Formula & Symmetry & Method & Result \\
\hline
MnFeSi & P3m1, No. 156 & r2SCAN & electrons per atom (filled shells, Mn 3d) 5.9; band centre from the Fermi level (filled shells, Mn 3d) -2.56 eV; electrons per atom (filled shells, Fe 3d) 7.1; band centre from the Fermi level (filled shells, Fe 3d) -2.01 eV; electrons per atom (filled shells, Si 3p) 3.0; band centre from the Fermi level (filled shells, Si 3p) -4.94 eV \\
BaYInO4 & P21/c & r2SCAN & elastic constant (C11) 202 GPa; elastic constant (C12) 83.9 GPa; elastic constant (C13) 99.2 GPa; elastic constant (C22) 224 GPa; elastic constant (C23) 77.1 GPa; elastic constant (C33) 187 GPa \\